crystal	space group	system	functional	remark	result	lab value
ordered GaAs0.75Sb0.25	Pmm2	-	hybrid DFT (HSE06)	-	calculated band gap 0.89 eV	GaAs0.75Sb0.25 (alloy, F-43m): band gap 1.08 eV (film, 300 K, photoemission)
ScInN2	C2/m	-	DFT (r2SCAN)	-	distance from indium to the closest atom in its first coordination shell 2.295 Å; first-shell In bond distance (max.) 2.359 Å	-
Sn4S5Se3	Cm	Cm order with 54% unlike pairs	PET-OMAD-S (machine-learned potential)	doubtful: it includes the strain energy of another functional's geometry	ΔE relative to the Cm ordered structure (33% unlike pairs) -3.016 meV/atom	-
MgSiAs2	R-3m	biaxial ε∥ = +1%, (0001) plane	DFT (PBEsol)	without LO-TO splitting	ω_max(Γ) 263 cm-1	-
ordered Ge0.125Si0.875	R3	biaxial ε∥ = -1%, (0001) plane	GFN1-xTB (tight binding)	-	calculated band gap 0.00 eV	-
Ta2NbBiO10	Amm2	-	DFT (PBE)	-	mean atomic volume 18.1 Å^3/atom	-
B20 CoSi	P213	-1% biaxial strain in the (001) plane	PW91	-	calculated band gap 0.00 eV	-
NbW2	I4/mmm	(001) plane strained biaxially by +1.6%, remaining dimensions unchanged	PET-MAD-S 1.6 (machine-learned potential)	-	strain energy Es 11.65 meV/atom; average in-plane normal stress (+ tensile, − compressive) 6.825 GPa	-
PdSe2O5	C2/c	-	HSE06@PBE	-	calculated Eg (direct) 2.553 eV	-
AuVC2O6	R-3	-	WC	-	density of states within about 0.2 eV of the Fermi energy 0.512 states/eV per atom; electron spin polarization in an energy window around EF 100 %; highest spin moment of any atom 1.848 μ_B	-
PbSb2Te4	-	sheet	hybrid DFT (HSE06)	-	calculated Eg (direct) 1.285 eV	-
In5Sb4As	R3m	-	DFT (PBEsol)	-	E_form -0.09 eV per atom	-
HfPtS4	P2/m	biaxial ε∥ = +1.5%, (100) plane	PBE+D3(BJ)	-	calculated band gap 0.60 eV	-
Li4AsI	I4/mmm	-	DFT (PBE)	-	density of states within about 0.2 eV of the Fermi energy 0.099 states/eV per atom	-
FePI	Pmn2_1	-2% axial strain in the [010] direction	DFT (PBEsol)	-	strain energy Es 2.210 meV/atom; uniaxial stress (tension positive) -1.964 GPa	-
ZrTi2PdSi4	Pm	+0.5% biaxial strain in the (010) plane	DFT (PBEsol)	-	first-shell Pd bond distance (max.) 2.802 Å; strain component in the direction normal to (010) -0.474 %	-
LaCuOSe	P4/nmm	biaxial ε∥ = -1.5%, (110) plane	DFT (PBEsol)	-	total (electronic + ionic) dielectric constant 19.6	-
rocksalt ScN	Fm-3m	-	DFT (PBE)	-	a 4.518 Å; density 4.246 g/cm3; mean NN distance 2.259 Å; distance from nitrogen to the closest atom in its first coordination shell 2.259 Å; first-shell N bond distance (max.) 2.259 Å	a = 4.502 Å (rocksalt), density 4.21 g/cm³ (B1)
Ga5AlP4As2	P3m1	-0.8% uniaxial strain along [11-20]	DFT (PBE)	-	a 3.947 Å; cell length c 19.65 Å; density 4.087 g/cm3; mean NN distance 2.371 Å; distance from aluminum to the closest atom in its first coordination shell 2.414 Å; first-shell Al bond distance (max.) 2.533 Å	-
Cd5HgS5Se	P31m	-	rSCAN	-	calculated Eg (direct) 1.155 eV	-
ordered Ta0.5Nb0.5P	Imm2	(001) plane strained biaxially by +1.5%, remaining dimensions unchanged	DFT (r2SCAN)	-	mean NN distance 2.553 Å; distance from niobium to the closest atom in its first coordination shell 2.557 Å; first-shell Nb bond distance (max.) 2.571 Å	-
LaYTa2O8	P2	biaxial ε∥ = -2%, (010) plane	DFT (PBEsol)	-	mean atomic volume 12.6 Å^3/atom	-
Sn6S5Se	P2/m	-	DFT (r2SCAN)	-	mean bond length between the Sn site and its 6 nearest neighbours 2.923 Å	-
Rh5Ni3	Cmm2	-	PET-OMat-S (machine-learned potential)	-	Hill-averaged shear modulus GH 109.3 GPa; VRH Young's modulus 281.1 GPa; Poisson's ratio from the Hill-averaged bulk and shear moduli 0.286; longitudinal wave velocity of the polycrystalline aggregate 5.739 km s⁻¹; polycrystalline transverse sound velocity 3.144 km s⁻¹; ΘD (elastic) 444.3 K	-